Computed values

hybrid DFT (HSE06) gives Cl4 O1 Os1 Tl1 (space group C2/m) an average DOS within approximately ±0.2 eV of the Fermi level of 0.300 states/eV per atom.